Calculated properties

Task: estimate the r2SCAN meta-GGA result for Li2ZnSnO4 (Pc).
Answer: average QTAIM atomic volume of Li 3.0 Å^3, average QTAIM atomic volume of Zn 10.8 Å^3, average QTAIM atomic volume of Sn 13.0 Å^3 and average QTAIM atomic volume of O 16.1 Å^3

Q: What does r2SCAN+U give for BaCo4InO7 (P1)?
A: The shear modulus μ is 39.4 GPa, the Young's modulus is 108 GPa, the Poisson's ratio is 0.36, the density ρ is 5.84 g/cc, the bulk modulus B is 131 GPa and the A^U is 0.15.

Task: estimate the r2SCAN meta-GGA result for Sr5Co (Pnma).
Answer: enthalpy of formation 0.18 eV atom⁻¹

Q: What does r2SCAN+rVV10 give for Ba14Sn3As12 (R3)?
A: The single-crystal elastic constant C11 is 66.9 GPa, the single-crystal elastic constant C12 is 22.7 GPa, the single-crystal elastic constant C13 is 23.1 GPa, the single-crystal elastic constant C33 is 54.4 GPa, the single-crystal elastic constant C44 is 23.9 GPa and the single-crystal elastic constant C14 is 2.3 GPa.

Task: estimate the r2SCAN meta-GGA result for CeCoOs (Imma).
Answer: avg. Bader charge (Ce) 1.24 e, avg. Bader charge (Co) -0.25 e and avg. Bader charge (Os) -0.99 e

Q: What does r2SCAN meta-GGA give for Ni4AuS8 (F-43m)?
A: The electric field gradient V_zz at Ni is -0.73 ×10²¹ V/m², the (V_xx − V_yy)/V_zz at the Ni site is 0.00, the Ni NQCC (absolute value) is 2.86 MHz, the highest pure quadrupole resonance frequency of nickel is 1.43 MHz and the electric field gradient V_zz at Au is 0.00 ×10²¹ V/m².

Q: What does r2SCAN+rVV10 give for In(NH3)(NH2)F2 (P21/c)?
A: The effective hole mass along a direction tilted 7° from the normal to the b–c plane is 1.1 m_0, the m*_h,b is 3.9 m_0 and the hole effective mass m_h* at 7° from [001] is 23 m_0.

Q: What does HSE06 hybrid DFT give for CrNb2Se6 (P-1)?
A: The calculated energy gap is 0.00 eV.

Q: What does r2SCAN meta-GGA give for La2Pd3Al5 (Ibam)?
A: The plasma frequency is 2.52 eV, the root mean square (RMS) electron velocity on the Fermi surface is 3.07 ×10⁵ m/s, the ρ·λ is 26.2 ×10⁻¹⁶ Ω m², the plasma frequency along the direction where it is lowest is 2.01 eV, the Drude plasma energy (maximum over directions) is 3.18 eV and the ρλ product along the best axis is 17.3 ×10⁻¹⁶ Ω m².

Q: What does r2SCAN meta-GGA give for Na3Li2RuO6 (C2/m)?
A: The average QTAIM atomic volume of Na is 7.5 Å^3, the average QTAIM atomic volume of Li is 3.0 Å^3, the average QTAIM atomic volume of Ru is 8.9 Å^3 and the average QTAIM atomic volume of O is 14.2 Å^3.

Q: What does r2SCAN+rVV10 give for SeF (P1)?
A: The K/μ is 1.88, the longitudinal sound velocity v_L is 2.39 km/s, the transverse sound velocity is 1.33 km/s, the Debye velocity is 1.49 km/s, the Θ_D is 162 K and the κ_min is 0.38 W/mK.

Task: estimate the r2SCAN meta-GGA result for Zr2Ir (I4/mcm).
Answer: DOS at E_F 0.97 per eV per atom